compound & system & theory & remark & log10(k$_{forward}$ [s⁻¹]), ZPE included, at 125 °C & log10(k$_{forward}$ [s⁻¹]), ZPE included, at 400 °C \\
\hline
Si dangling bond (three O back bonds) near the SiO$_{2}$/Si(001) interface (model 4) & 3.3 Å into the amorphous SiO2 from interface 1, total charge +1, reaction: Si-H + H on an anion → bare Si + H2 & r2SCAN + transition-state theory with a kT/h prefactor & one path at one site in one model; the same calculation in HSE06 missed its lab check & 3.5 & 7.6 \\
O dangling bond (backed by one Si) near the interface of SiO$_{2}$ on Si$_{0.5}$Ge$_{0.5}$(001) strained to Si & 5.3 Å into the amorphous SiO2 from interface 1, total charge 0, reaction: O-H + H′2 → O-H′ + HH′ & r2SCAN + transition-state theory with a kT/h prefactor & one path at one site in one model; the reactants have a lower arrangement; the same calculation in HSE06 missed its lab check & -21.1 & -7.0 \\